DFT results

formula	functional	work per unit area to separate the interface into two free surfaces [J m-2]	shortest interatomic distance across the interface [angstrom]	interface dipole [eV]
film of CsF (100) on BaSnO3 (100), coincidence cell 2	r2SCAN+rVV10	0.624	2.06	-2.11
film of Ba2PCl (01-12) on SiC2N4 (111), coincidence cell 3	r2SCAN+rVV10	1.19	2.13	-1.98